First-principles data

[r2SCAN+SOC] hexagonal AgAl3Ta2 (P6_3/mmc, no. 194), neutral Ag_{Ta} center, supercell of 36 atoms: density of states within about 0.4 eV of the Fermi level = 0.298 states/eV per atom
[DFT (PBEsol)] orthorhombic SiSnY (Fdd2, no. 43): density of states within about 0.4 eV of the Fermi level = 0.409 states/eV per atom
[BEEF-vdW] orthorhombic Pd3S (Cmcm, no. 63), Sb_{Pd} center (9-fold site), sublattice concentration 1/24: density of states within about 0.4 eV of the Fermi level = 0.556 states/eV per atom
[MGGAC] tetragonal ordered Zr0.5Ti0.5N (P4mm, no. 99), C_{N} center (site 1 of 8), 6.25% C substitution: density of states within about 0.4 eV of the Fermi level = 0.390 states/eV per atom
[vdW-DF-cx] hexagonal Al6AuCuLa6Si4 (P-62m, no. 189): density of states within about 0.4 eV of the Fermi level = 0.475 states/eV per atom
[OFR2] rhombohedral In5Sn (R32, no. 155), neutral V_{Sn} center, supercell of 24 atoms (remark: doubtful): density of states within about 0.4 eV of the Fermi level = 0.540 states/eV per atom
[DFT (PBEsol)] tetragonal Au3Er2RuSn2 (P-4m2, no. 115): density of states within about 0.4 eV of the Fermi level = 1.701 states/eV per atom, spin polarisation near the Fermi level = -66.86 %, largest spin moment on one atom = 2.561 μB
[DFT (LDA)] monoclinic Mo3S7SeTi (Pm, no. 6): density of states within about 0.4 eV of the Fermi level = 0.329 states/eV per atom
[r2SCAN+D3(BJ)] monoclinic Se4TeV (C2/m, no. 12), Bi_{Te} center, sublattice concentration 1/6: density of states within about 0.4 eV of the Fermi level = 0.355 states/eV per atom, spin polarisation near the Fermi level = 36.49 %, net spin moment of the cell = 6.585 μB, largest spin moment on one atom = 1.558 μB
[SG4] tetragonal BiNb2SbSi2 (P4mm, no. 99): density of states within about 0.4 eV of the Fermi level = 0.281 states/eV per atom
[DFT (r2SCAN)] tetragonal Ga3NiSr (I4mm, no. 107), neutral V_{Ga} center (5-fold site), supercell of 25 atoms: density of states within about 0.4 eV of the Fermi level = 0.498 states/eV per atom
[hybrid DFT (HSE06)] triclinic BiP2Te3Y6 (P-1, no. 2): density of states within about 0.4 eV of the Fermi level = 0.276 states/eV per atom